DFT results

ilmenite-type CaSnO<sub>3</sub>, Y<sub>Ca</sub>, 1 in every 8 substituted by DFT-r2SCAN → lattice parameter along the a axis 5.544 angstrom, c-axis lattice parameter 15.21 angstrom, doped-site bond distance d<sub>avg</sub>, averaged over the 6 nearest neighbours 2.306 angstrom, relative variation of the volume per atom 0.912 %
K2HfTeO6 in Fm-3m by DFT-r2SCAN → lattice parameter along the a axis 8.007 angstrom